Computed values

With r2SCAN+SOC, we obtain for Cs substituting for Ba (site 1 of 3) in Ba6Ga2O in P21/c (1 in 24) a mean density of states in a window of roughly ±0.4 eV centred on E_F of 0.885 states/eV per atom.

Calculations on a neutral chromium vacancy defect (Vac_Cr) in LaCr₆S₈ in R-3 (30-atom simulation cell) with EV93 (remark: doubtful: the run may have ended in a false, metastable or unconverged electronic or spin state) yield a mean density of states in a window of roughly ±0.4 eV centred on E_F of 0.474 states/eV per atom, a spin polarisation in the vicinity of the Fermi level of 2.55 %, a net spin magnetisation per cell of 5.925 Bohr magnetons and a maximum spin magnetic moment on a single atom of 2.118 Bohr magnetons.

With r²SCAN, we obtain for gallium substituting for germanium (Ga_Ge) in TaMn₂Ge in P4/mmm (Ga doping level: 25%) a mean density of states in a window of roughly ±0.4 eV centred on E_F of 0.432 states/eV per atom, a spin polarisation in the vicinity of the Fermi level of -69.62 %, a net spin magnetisation per cell of 4.901 Bohr magnetons and a maximum spin magnetic moment on a single atom of 0.830 Bohr magnetons.

With r2SCAN+D3(BJ), we obtain for a neutral scandium interstitial (Scᵢ) in Sc₃Si₅ in P31m (24-atom simulation cell) (remark: doubtful: the average over energy may be far from the value at the Fermi level itself, and can even change the other way) a mean density of states in a window of roughly ±0.4 eV centred on E_F of 0.399 states/eV per atom.

Calculations on a neutral La vacancy in La2Cu2GeSn in P-6m2 (24-atom cell) with r²SCAN (remark: doubtful) yield a mean density of states in a window of roughly ±0.4 eV centred on E_F of 0.546 states/eV per atom.

Calculations on TiNi in Cmcm with r2SCAN+rVV10 yield a mean density of states in a window of roughly ±0.4 eV centred on E_F of 0.806 states/eV per atom.

With r²SCAN, we obtain for a neutral lanthanum vacancy defect (Vac_La) in La₃Y₅S₈ in R-3m (32-atom simulation cell) a mean density of states in a window of roughly ±0.4 eV centred on E_F of 0.420 states/eV per atom.

Calculations on Ta substituting for Pt in NbSnPtS6 in P3m1 (1 in 4) with r²SCAN yield a mean density of states in a window of roughly ±0.4 eV centred on E_F of 0.336 states/eV per atom.

Calculations on a neutral barium vacancy defect (Vac_Ba) in Ba₄GeP in P4/mmm (24-atom simulation cell) with r2SCAN+SOC (remark: doubtful: the average over energy may be far from the value at the Fermi level itself, and can even change the other way) yield a mean density of states in a window of roughly ±0.4 eV centred on E_F of 0.490 states/eV per atom.

With GGA-PBEsol, we obtain for Si₆C in R3m a mean density of states in a window of roughly ±0.4 eV centred on E_F of 0.117 states/eV per atom.

With HISS, we obtain for barium substituting for strontium (Ba_Sr) in beta-SrSi₂ (site fraction 1/10) a mean density of states in a window of roughly ±0.4 eV centred on E_F of 0.237 states/eV per atom.

Calculations on Bi substituting for Sb (4-fold site) in Ba2Cu4GeSb3 in C222 (1 in 9) with r²SCAN yield a mean density of states in a window of roughly ±0.4 eV centred on E_F of 0.343 states/eV per atom.

Calculations on neutral carbon in an interstitial position (Cᵢ) in ZrCo₃Si₂ in P6/mmm (36-atom simulation cell) with r²SCAN yield a mean density of states in a window of roughly ±0.4 eV centred on E_F of 0.513 states/eV per atom.

With GGA-PBEsol, we obtain for Fe₁₁RuSi₂ in Pm (intermediate defect pair) a mean density of states in a window of roughly ±0.4 eV centred on E_F of 0.909 states/eV per atom, a spin polarisation in the vicinity of the Fermi level of 21.60 %, a net spin magnetisation per cell of 45.96 Bohr magnetons, a maximum spin magnetic moment on a single atom of 2.431 Bohr magnetons and a pair interaction energy (negative = attractive) of 0.018 eV.

With MS-B86bl, we obtain for Au6AgSn5 in Pm a mean density of states in a window of roughly ±0.4 eV centred on E_F of 0.367 states/eV per atom.

With HSE, we obtain for AgSn5 in Fmmm a mean density of states in a window of roughly ±0.4 eV centred on E_F of 0.401 states/eV per atom.

With r²SCAN, we obtain for Co₃IrPt₄Si₄ in I-42m a mean density of states in a window of roughly ±0.4 eV centred on E_F of 0.725 states/eV per atom and an enthalpy of mixing ΔH_mix from the P4/nmm end members CoPtSi and IrPtSi of 5.466 meV per atom.

Calculations on cobalt substituting for copper (Co_Cu) in La₃Cu₄Al₄ in I-42m (site fraction 1/12) with GGA-PBEsol yield a mean density of states in a window of roughly ±0.4 eV centred on E_F of 0.641 states/eV per atom.

With HSE12, we obtain for Ge substituting for Al in Co4PtNiAl2 in C2/m (1 in 8) a mean density of states in a window of roughly ±0.4 eV centred on E_F of 0.201 states/eV per atom, a spin polarisation in the vicinity of the Fermi level of 10.51 %, a net spin magnetisation per cell of 33.27 Bohr magnetons and a maximum spin magnetic moment on a single atom of 2.215 Bohr magnetons.

Calculations on phosphorus substituting for sulfur (P_S) in Nb₅S₄ in I4/m (site fraction 1/12) with HSE yield a mean density of states in a window of roughly ±0.4 eV centred on E_F of 0.368 states/eV per atom.

With GGA-PBEsol, we obtain for iron substituting for palladium (Fe_Pd) in PdNiGa in P4/nmm (site fraction 1/8) a mean density of states in a window of roughly ±0.4 eV centred on E_F of 0.668 states/eV per atom, a spin polarisation in the vicinity of the Fermi level of -18.74 %, a net spin magnetisation per cell of 3.562 Bohr magnetons and a maximum spin magnetic moment on a single atom of 2.697 Bohr magnetons.

With AM05, we obtain for As substituting for Si in FeSi in Pm-3m (1 in 16) a mean density of states in a window of roughly ±0.4 eV centred on E_F of 0.625 states/eV per atom.

Calculations on neutral iron on the iridium site (Fe_Ir) in FeIr₄Co₃ in I4/mmm (32-atom simulation cell) with SOGGA yield a mean density of states in a window of roughly ±0.4 eV centred on E_F of 1.395 states/eV per atom, a spin polarisation in the vicinity of the Fermi level of -5.00 % and a maximum spin magnetic moment on a single atom of 2.636 Bohr magnetons.

With AM05, we obtain for L12 VIr₃ a mean density of states in a window of roughly ±0.4 eV centred on E_F of 0.692 states/eV per atom.